DFT results

crystal; space group; case; method; result
Ge2Sc2Se2Te3; Cm; (010) surface, 8.5 Å film; PET-MAD-S 1.6 (machine-learned potential); surface energy per unit area 0.24 J m-2
MgZnGa4O8; F-43m; neutral Zn-on-Ga antisite, 28-atom cell; DFT (PBEsol); "avg. 1NN radial relaxation around the defect (+ outward, − inward) 0.051 Å; largest host-atom relaxation distance 0.057 Å"
Cd₂SiGeAs₄; I4̄; neutral germanium-site vacancy (V_Ge), pure-element reservoirs, 32-atom supercell; DFT (PBEsol); energy of formation 2.79 eV
TiNbAl6; C2/m; -; DFT (PBEsol); "unit-cell edge length a 9.391 Å; lattice parameter b 3.815 Å; unit-cell edge length c 7.637 Å; interaxial angle β in the conventional cell 114.1 degrees"
Pb₂SnSSe₂; P3m1; (112̄0) slab, 4.3 Å thick film; DFT (PBE); calculated minimum direct band gap 1.561 eV
CrAu₄; I4/m; -; DFT (PBE); formation energy 0.03 eV/atom
MoSn2S6; C2/m; sheet, 2 layers; vdW-DF; net magnetization 0.00 Bohr magnetons per atom
Bi₃SbSe₂Te₄; Cm; -; GLLB-SC; hole effective mass (harmonic mean over directions) 0.101 m₀